rVV10 gives trigonal Pt3Se4Te2 (P3m1) (at 0.5 GPa) (remark: without LO-TO splitting) an ω_max(Γ) of 197 cm^-1.
r2SCAN+SOC gives orthorhombic Pd2Cd5Ag (Cmmm) an enthalpy of formation of -0.25 eV atom⁻¹.